When As on Te's site in ZnTe in F-43m (charge -1, no free-carrier scattering, 1e20 defects/cm³) is calculated with PBEsol (partly with r²SCAN force constants) + T-matrix and Boltzmann transport (remark: the same calculation in r2SCAN missed its lab check on dopants that give free carriers; the defect's scattering is probably a little low), the mean phonon-defect scattering rate from the force-constant change alone (0.5 THz) is 0.0067 ns⁻¹, the mean phonon-defect scattering rate from the force-constant change alone (1 THz) is 0.40 ns⁻¹, the mean phonon-defect scattering rate from the force-constant change alone (1.5 THz) is 7.8 ns⁻¹ and the mean phonon-defect scattering rate from the force-constant change alone (2 THz) is 5.3 ns⁻¹.
When a substitutional Cu impurity at the Ga site in α-gallium oxide in #167 (neutral charge state, spin moment 2 μB, defect density 1×10²⁰ cm⁻³) is calculated with r²SCAN + T-matrix and Boltzmann transport (remark: this method missed its lab check; leaves out scattering by the defect's spin or reorientation), the mean phonon-defect scattering rate from the force-constant change alone (1.5 THz) is 0.093 ns⁻¹, the mean phonon-defect scattering rate from the force-constant change alone (2 THz) is 0.33 ns⁻¹, the mean phonon-defect scattering rate from the force-constant change alone (3 THz) is 2.2 ns⁻¹, the mean phonon-defect scattering rate from the force-constant change alone (4 THz) is 11 ns⁻¹, the mean phonon-defect scattering rate from the force-constant change alone (6 THz) is 11 ns⁻¹ and the mean phonon-defect scattering rate from the force-constant change alone (8 THz) is 11 ns⁻¹.
When a substitutional Mn impurity at the Si site in 4H-silicon carbide (4H polytype, quasi-cubic Si site, q = -1, spin moment 4 μB, defect density 1e20 cm⁻³, without phonon-carrier scattering) is calculated with r²SCAN + T-matrix and Boltzmann transport (remark: this method missed its lab check on dopants that give free carriers; the defect's scattering is probably a little low; leaves out scattering by the defect's spin or reorientation; rough, as its electronic state depends on the k-points; sensitive to a small gap between the defect's levels), the mean phonon-defect scattering rate from the force-constant change alone (2 THz) is 0.67 ns⁻¹, the mean phonon-defect scattering rate from the force-constant change alone (3 THz) is 3.9 ns⁻¹, the mean phonon-defect scattering rate from the force-constant change alone (4 THz) is 16 ns⁻¹, the mean phonon-defect scattering rate from the force-constant change alone (6 THz) is 130 ns⁻¹, the mean phonon-defect scattering rate from the force-constant change alone (8 THz) is 150 ns⁻¹ and the mean phonon-defect scattering rate from the force-constant change alone (12 THz) is 82 ns⁻¹.